Computed values

Compound & Symmetry & Case & Theory & Remark & Result \\
\hline
ordered PbS0.25Se0.5Te0.25 & C2/m & (001) biaxial strain, ε∥ = +1.5%, ε⊥ = 0 & DFT-r2SCAN & - & energy relative to the unstrained cell 4.941 meV/atom; mean in-plane stress, positive in tension 1.737 GPa \\
LiNbO3-type ZnSnO3 & - & (11-20) biaxial strain, ε∥ = +1.5%, ε⊥ = 0 & rigid-ion Morse (force field) & - & energy relative to the unstrained cell 6.266 meV/atom; mean in-plane stress, positive in tension 5.849 GPa \\
Cr3GaC2 (chromium gallium carbide) & P6_3/mmc & -0.5% strain applied along the [11-20] axis & PET-OMat-S (machine-learned potential) & - & energy relative to the unstrained cell 0.203 meV/atom; uniaxial stress, positive in tension -1.299 GPa \\
beta-acetonitrile (C2H3N) & Cmc21 & +4.5% uniaxial strain along [010] & r2SCAN+D3(BJ) & - & energy relative to the unstrained cell 0.977 meV/atom; uniaxial stress, positive in tension 0.698 GPa \\
α-La2WO6 & - & (001) biaxial strain, ε∥ = -2.25%, ε⊥ = 0 & DFT-PBEsol & - & energy relative to the unstrained cell 14.56 meV/atom; mean in-plane stress, positive in tension -7.322 GPa \\
U-Pt-Sn compound UPt2Sn & P6_3/mmc & +2.4% (0001) biaxial strain & DFT-HSE06 & doubtful & energy relative to the unstrained cell -19.45 meV/atom; mean in-plane stress, positive in tension 2.150 GPa \\
ordered La4PtSeTe0.5S1.5 & C2/m & (100) biaxial strain, ε∥ = -2.25%, ε⊥ = 0 & PET-OMAD-S (machine-learned potential) & - & energy relative to the unstrained cell 17.92 meV/atom; mean in-plane stress, positive in tension -5.189 GPa \\
Ti-Nb-Mn compound Ti3NbMn4 & Pmmm & under +4.5% shear between [010] and [100] & PET-OMat-S (machine-learned potential) & - & energy relative to the unstrained cell 4.335 meV/atom; shear stress 2.276 GPa \\